Computed values

Q: What does r2SCAN give for a (0001)-oriented Ba₃Gd₄O₉ surface [R32] (top layer Gd, then 3 O)?
A: The specific surface energy is 1.13 J m⁻².

Task: estimate the r2SCAN with HSE06 band edges result for a La antisite on the Ba site (La_Ba) in BaLa₂O₅Pt [P4/mbm].
Answer: emission bandwidth at 300 K for hole capture by a center of charge 0 0.68 eV

Task: estimate the r2SCAN+rVV10 result for Bi₂CZr₂ [R-3m].
Answer: calculated band-gap energy (incl. SOC) 0.00 eV

Task: estimate the r2SCAN with HSE06 band edges result for a vacancy on the O sublattice (V_O) in K₄Na₂O₁₅Si₆ [C2/c] (site (0.14, 0.11, 0.62), multiplicity 8, Wyckoff letter f) (remark: further charges may be stable).
Answer: luminescence band width at 300 K for capture of an electron by the defect with charge +1 0.84 eV